DFT results

1. orthorhombic Fe5B6 in Cmmm, orthorhombic: r2SCAN meta-GGA (remark: metallic, and in good metals electrons carry most of the heat) K/G 1.46, speed of longitudinal sound waves 8.29 km s⁻¹, transverse sound velocity 4.96 km s⁻¹, average acoustic velocity 5.49 km s⁻¹, Debye characteristic temperature 822 K, κ_min 2.6 W m-1 K-1
2. Sb8Se9 in R-3m: r2SCAN+rVV10 closest Sb–Se contact distance 2.80 Å, distance between nearest antimony atoms 2.85 Å